Compound	Symmetry	System	Functional	Cleavage energy [J/m2]
hafnium(IV) telluride (HfTe2)	P-3m1, #164	2D sheet, 1 layer	PBE+D3(BJ)	0.52
aurous sulfate (Au2SO4)	Fddd, #70	2D sheet, 2 layers	r2SCAN+D3(BJ)	0.35